Simulation summary

[r2SCAN+SOC] HfSc2Mg [P4/mmm], (110) surface, slab thickness = 11.3 Å: work function φ = 3.41 eV
[mBEEF] CuAuYMg [F-43m], (110) surface, slab thickness = 9.5 Å: work function φ = 3.35 eV